Relaxed structures from a DFT study of C on N's site next to S on N's site in AlN (P63mc)

They can include metastable forms, forms that only their symmetry keeps from distorting, and reference structures, such as a clean host or a free molecule. Many lattices were held, and may come from another functional. Learned potentials proposed many of the starting structures, and made any amorphous part.

A supercell with the defect (36 Al, 1 C, 34 N and 1 S atoms), relaxed in r2SCAN:
72
Lattice="-7.7678 -2.6908 -4.9789 7.7678 2.6908 -4.9789 4.6607 -8.0725 4.9789" pbc="T T T"
N 1.559 -0.847 -8.051
N -1.58 -0.863 -8.048
Al -0.005 -1.539 -7.356
N 4.666 -4.495 -5.566
N -3.139 -1.773 -5.568
N 3.098 -1.798 -5.566
N 4.666 0.894 -5.553
C -1.575 -4.495 -5.458
N 1.609 -4.49 -5.513
N 0.017 -1.744 -5.512
Al 1.545 -6.299 -4.966
Al 4.656 -6.279 -4.973
Al 0.01 -3.582 -4.963
Al 3.148 -3.574 -4.955
Al -1.589 -0.903 -4.966
Al 1.582 -0.872 -4.958
Al 4.667 -0.908 -5.005
Al 6.208 1.796 -4.975
Al -3.151 -3.57 -4.95
S 7.766 -0.899 -3.178
N -4.602 -6.282 -3.077
N -1.532 -6.342 -3.057
N 1.548 -6.287 -3.084
N 4.649 -6.296 -3.075
N 7.772 -6.253 -3.075
N -3.167 -3.557 -3.053
N 3.135 -3.578 -3.072
N 6.189 -3.631 -3.104
N -1.578 -0.906 -3.085
N 1.554 -0.872 -3.08
N 4.606 -0.905 -3.104
N 0.032 -3.568 -3
Al -1.598 -4.51 -2.64
Al -3.064 -7.197 -2.478
Al 0.013 -7.189 -2.469
Al 3.085 -7.154 -2.477
Al 6.235 -7.133 -2.482
Al -4.675 -4.481 -2.478
Al 1.601 -4.504 -2.536
Al 4.657 -4.52 -2.477
Al 7.765 -4.471 -2.48
Al -3.125 -1.788 -2.47
Al 3.07 -1.788 -2.474
Al -0.004 -1.741 -2.539
Al 4.651 0.88 -2.479
Al 9.551 -1.913 -2.38
Al 5.976 -1.931 -2.348
N -1.593 -4.509 -0.703
N 1.6 -4.509 -0.652
N -0.015 -1.74 -0.654
N -1.558 -9.853 -0.579
N 0.012 -7.162 -0.575
N 3.105 -7.187 -0.584
N 6.225 -7.167 -0.587
N 4.654 -4.529 -0.586
N 7.785 -4.514 -0.59
N 10.874 -4.487 -0.585
N 3.055 -1.793 -0.579
Al -0.004 -3.589 -0.459
Al -0.008 -8.952 0.01
Al -1.551 -6.269 -0.024
Al 1.564 -6.274 0.003
Al 4.659 -6.299 0.01
Al 7.778 -6.284 0.014
Al 3.124 -3.589 -0.009
Al 6.22 -3.631 0.025
Al 1.53 -0.884 0.001
N 1.587 -6.307 1.909
N 4.66 -6.298 1.91
N 7.773 -6.283 1.909
Al 3.124 -7.213 2.5
Al 6.223 -7.165 2.505

A supercell with the defect (36 Al, 1 C, 34 N and 1 S atoms), relaxed in HSE06:
72
Lattice="-7.7678 -2.6908 -4.9789 7.7678 2.6908 -4.9789 4.6607 -8.0725 4.9789" pbc="T T T"
N 1.559 -0.847 -8.051
N -1.58 -0.863 -8.048
Al -0.005 -1.537 -7.355
N 4.666 -4.495 -5.566
N -3.14 -1.773 -5.568
N 3.098 -1.798 -5.566
N 4.665 0.894 -5.553
C -1.576 -4.495 -5.458
N 1.61 -4.49 -5.512
N 0.017 -1.743 -5.511
Al 1.545 -6.3 -4.967
Al 4.655 -6.279 -4.973
Al 0.01 -3.582 -4.965
Al 3.148 -3.574 -4.954
Al -1.589 -0.903 -4.966
Al 1.582 -0.871 -4.958
Al 4.668 -0.908 -5.006
Al 6.208 1.796 -4.975
Al -3.152 -3.57 -4.949
S 7.766 -0.899 -3.177
N -4.602 -6.282 -3.077
N -1.531 -6.341 -3.057
N 1.549 -6.286 -3.084
N 4.649 -6.297 -3.075
N 7.772 -6.253 -3.075
N -3.167 -3.557 -3.052
N 3.135 -3.578 -3.071
N 6.189 -3.632 -3.105
N -1.578 -0.906 -3.084
N 1.554 -0.871 -3.08
N 4.605 -0.905 -3.105
N 0.032 -3.568 -3.001
Al -1.598 -4.51 -2.639
Al -3.064 -7.197 -2.479
Al 0.014 -7.189 -2.469
Al 3.085 -7.154 -2.477
Al 6.235 -7.132 -2.483
Al -4.675 -4.481 -2.478
Al 1.602 -4.503 -2.537
Al 4.657 -4.521 -2.477
Al 7.765 -4.47 -2.48
Al -3.125 -1.788 -2.47
Al 3.069 -1.787 -2.474
Al -0.005 -1.742 -2.54
Al 4.651 0.879 -2.479
Al 9.553 -1.913 -2.379
Al 5.973 -1.933 -2.35
N -1.592 -4.508 -0.702
N 1.6 -4.509 -0.652
N -0.015 -1.74 -0.654
N -1.558 -9.853 -0.579
N 0.012 -7.162 -0.575
N 3.105 -7.188 -0.584
N 6.225 -7.167 -0.587
N 4.653 -4.529 -0.586
N 7.786 -4.515 -0.59
N 10.874 -4.487 -0.585
N 3.054 -1.793 -0.579
Al -0.004 -3.589 -0.459
Al -0.008 -8.951 0.01
Al -1.551 -6.269 -0.025
Al 1.564 -6.274 0.003
Al 4.658 -6.299 0.01
Al 7.778 -6.283 0.014
Al 3.124 -3.589 -0.009
Al 6.219 -3.632 0.025
Al 1.53 -0.884 0.001
N 1.587 -6.307 1.909
N 4.66 -6.298 1.91
N 7.773 -6.283 1.91
Al 3.124 -7.213 2.5
Al 6.223 -7.165 2.505

A supercell with the defect (36 Al, 1 C, 34 N and 1 S atoms), relaxed in PBEsol:
72
Lattice="-7.7678 -2.6908 -4.9789 7.7678 2.6908 -4.9789 4.6607 -8.0725 4.9789" pbc="T T T"
N 1.56 -0.848 -8.051
N -1.582 -0.865 -8.048
Al -0.006 -1.54 -7.354
N 4.667 -4.495 -5.565
N -3.142 -1.774 -5.57
N 3.098 -1.798 -5.566
N 4.666 0.894 -5.551
N 1.609 -4.488 -5.508
N 0.017 -1.745 -5.506
C -1.575 -4.494 -5.447
Al 1.544 -6.299 -4.967
Al 4.655 -6.28 -4.973
Al 0.014 -3.58 -4.961
Al 3.151 -3.572 -4.954
Al -1.591 -0.905 -4.966
Al 1.584 -0.87 -4.958
Al 4.67 -0.909 -5.008
Al 6.208 1.796 -4.974
Al -3.156 -3.567 -4.949
S 7.763 -0.901 -3.186
N -4.6 -6.28 -3.078
N -1.53 -6.345 -3.057
N 1.548 -6.288 -3.085
N 4.649 -6.299 -3.074
N 7.772 -6.251 -3.074
N -3.17 -3.555 -3.052
N 3.139 -3.576 -3.07
N 6.19 -3.63 -3.106
N -1.581 -0.907 -3.085
N 1.556 -0.869 -3.08
N 4.606 -0.906 -3.106
N 0.034 -3.567 -2.995
Al -1.6 -4.51 -2.652
Al -3.065 -7.198 -2.478
Al 0.015 -7.19 -2.467
Al 3.085 -7.155 -2.476
Al 6.235 -7.132 -2.483
Al -4.677 -4.482 -2.478
Al 1.605 -4.505 -2.539
Al 4.659 -4.521 -2.477
Al 7.764 -4.468 -2.482
Al -3.127 -1.786 -2.468
Al 3.07 -1.787 -2.473
Al -0.005 -1.738 -2.542
Al 4.652 0.877 -2.481
Al 9.552 -1.911 -2.379
Al 5.973 -1.933 -2.343
N -1.595 -4.51 -0.711
N 1.604 -4.51 -0.652
N -0.016 -1.737 -0.655
N -1.558 -9.853 -0.577
N 0.014 -7.161 -0.572
N 3.105 -7.189 -0.583
N 6.225 -7.166 -0.587
N 4.654 -4.53 -0.585
N 7.785 -4.515 -0.592
N 10.873 -4.486 -0.584
N 3.055 -1.792 -0.578
Al -0.004 -3.59 -0.473
Al -0.009 -8.95 0.01
Al -1.55 -6.266 -0.027
Al 1.566 -6.273 0.004
Al 4.658 -6.301 0.01
Al 7.778 -6.284 0.015
Al 3.125 -3.588 -0.009
Al 6.22 -3.636 0.025
Al 1.528 -0.885 0.002
N 1.586 -6.307 1.91
N 4.659 -6.299 1.911
N 7.773 -6.283 1.91
Al 3.123 -7.213 2.501
Al 6.224 -7.163 2.506

A supercell with the defect (36 Al, 1 C, 34 N and 1 S atoms), relaxed in RPBE:
72
Lattice="-7.7678 -2.6908 -4.9789 7.7678 2.6908 -4.9789 4.6607 -8.0725 4.9789" pbc="T T T"
N 1.56 -0.849 -8.052
N -1.582 -0.865 -8.048
Al -0.006 -1.54 -7.354
N 4.667 -4.495 -5.565
N -3.141 -1.774 -5.57
N 3.098 -1.799 -5.566
N 4.665 0.894 -5.551
N 1.608 -4.487 -5.509
N 0.017 -1.747 -5.507
C -1.574 -4.494 -5.448
Al 1.544 -6.299 -4.968
Al 4.655 -6.28 -4.973
Al -3.154 -3.568 -4.95
Al 0.012 -3.581 -4.963
Al 3.15 -3.573 -4.954
Al -1.591 -0.905 -4.967
Al 1.584 -0.871 -4.958
Al 4.67 -0.909 -5.008
Al 6.208 1.796 -4.974
S 7.763 -0.901 -3.183
N -4.601 -6.279 -3.078
N -1.53 -6.344 -3.057
N 1.548 -6.288 -3.084
N 4.649 -6.298 -3.075
N 7.772 -6.251 -3.074
N -3.169 -3.555 -3.052
N 3.138 -3.576 -3.07
N 6.19 -3.629 -3.106
N -1.581 -0.907 -3.084
N 1.556 -0.87 -3.079
N 4.608 -0.905 -3.106
N 0.034 -3.567 -2.998
Al -1.599 -4.51 -2.652
Al -3.065 -7.198 -2.479
Al 0.015 -7.19 -2.467
Al 3.085 -7.155 -2.477
Al 6.235 -7.133 -2.483
Al -4.676 -4.482 -2.478
Al 1.604 -4.504 -2.538
Al 4.659 -4.521 -2.477
Al 7.764 -4.468 -2.481
Al -3.127 -1.786 -2.468
Al 3.071 -1.787 -2.473
Al -0.004 -1.739 -2.542
Al 4.652 0.877 -2.481
Al 9.551 -1.911 -2.379
Al 5.974 -1.932 -2.341
N -1.595 -4.51 -0.709
N -0.016 -1.737 -0.653
N -1.558 -9.853 -0.578
N 0.013 -7.161 -0.573
N 3.105 -7.189 -0.583
N 6.225 -7.167 -0.587
N 1.603 -4.51 -0.65
N 4.655 -4.529 -0.585
N 7.785 -4.514 -0.592
N 10.873 -4.486 -0.584
N 3.055 -1.792 -0.578
Al -0.005 -3.59 -0.467
Al -0.009 -8.951 0.01
Al -1.55 -6.266 -0.027
Al 1.565 -6.273 0.004
Al 4.658 -6.301 0.01
Al 7.778 -6.284 0.014
Al 3.125 -3.588 -0.009
Al 6.22 -3.634 0.024
Al 1.529 -0.884 0.002
N 1.585 -6.307 1.909
N 4.659 -6.299 1.911
N 7.774 -6.283 1.91
Al 3.123 -7.213 2.501
Al 6.224 -7.163 2.506
